We ran r2SCAN molecular dynamics on the recoil ejection of GeF from the surface of initially bare Ge(100), with buckled dimers (p(2×2)), then modified (added F: 4.7 per nm²) (kick along the outward normal to the group GeF as a whole, which has 3 Ge-Ge bonds to the surface and whose Ge lies 1.64 Å below the highest atom, 1.28 nm² cell at 0 K, one trajectory after a recoil of 6.046 eV) and found that its z(15.45 fs) − z(0) for GeF is 0.54 Å, its z(32.18 fs) − z(0) for GeF is 1.05 Å, its z(51.3 fs) − z(0) for GeF is 1.53 Å, its z(74.18 fs) − z(0) for GeF is 2.03 Å, its z(100.33 fs) − z(0) for GeF is 2.53 Å and its z(129.75 fs) − z(0) for GeF is 3.02 Å.